Relaxed structures from a DFT study of the etch step CF4(g) → CF3 (on 1 Pt) + F (on 1 Pt) (CF4 breaking its C-F bond) on bare Pt(111)

They can include metastable forms and reference structures, such as a clean host or a free molecule. Learned potentials proposed many of the starting structures, and made any amorphous part.

A slab (CF4Pt64), relaxed in r2SCAN+rVV10 with the first 32 atoms held:
69
Lattice="11.1024 0 0 -5.5512 9.615 0 0 0 25" pbc="T T F"
Pt 0 1.603 6
Pt 2.776 1.603 6
Pt 5.551 1.603 6
Pt 8.327 1.603 6
Pt -1.388 4.006 6
Pt 1.388 4.006 6
Pt 4.163 4.006 6
Pt 6.939 4.006 6
Pt -2.776 6.41 6
Pt 0 6.41 6
Pt 2.776 6.41 6
Pt 5.551 6.41 6
Pt -4.163 8.814 6
Pt -1.388 8.814 6
Pt 1.388 8.814 6
Pt 4.163 8.814 6
Pt 1.388 0.801 8.266
Pt 4.163 0.801 8.266
Pt 6.939 0.801 8.266
Pt 9.715 0.801 8.266
Pt 0 3.205 8.266
Pt 2.776 3.205 8.266
Pt 5.551 3.205 8.266
Pt 8.327 3.205 8.266
Pt -1.388 5.609 8.266
Pt 1.388 5.609 8.266
Pt 4.163 5.609 8.266
Pt 6.939 5.609 8.266
Pt -2.776 8.012 8.266
Pt 0 8.012 8.266
Pt 2.776 8.012 8.266
Pt 5.551 8.012 8.266
Pt 0 0.001 10.509
Pt 2.775 0.001 10.509
Pt 5.552 0.001 10.509
Pt 8.327 0.001 10.51
Pt -1.388 2.404 10.51
Pt 1.388 2.404 10.51
Pt 4.164 2.404 10.51
Pt 6.939 2.404 10.51
Pt -2.776 4.807 10.509
Pt 0.001 4.807 10.509
Pt 2.776 4.808 10.511
Pt 5.551 4.807 10.51
Pt -4.164 7.212 10.509
Pt -1.387 7.211 10.507
Pt 1.389 7.212 10.509
Pt 4.164 7.211 10.51
Pt 0.001 1.603 12.791
Pt 2.776 1.604 12.791
Pt 5.551 1.604 12.791
Pt 8.327 1.603 12.79
Pt -1.387 4.006 12.791
Pt 1.389 4.007 12.791
Pt 4.164 4.008 12.791
Pt 6.939 4.007 12.792
Pt -2.776 6.409 12.785
Pt 0.003 6.41 12.785
Pt 2.777 6.411 12.791
Pt 5.552 6.41 12.792
Pt -4.163 8.815 12.791
Pt -1.388 8.816 12.786
Pt 1.388 8.814 12.791
Pt 4.164 8.814 12.791
F -0.362 6.441 15.981
F -2.515 6.668 15.988
F -1.242 8.418 15.99
C -1.371 7.174 16.428
F -1.367 7.17 17.75
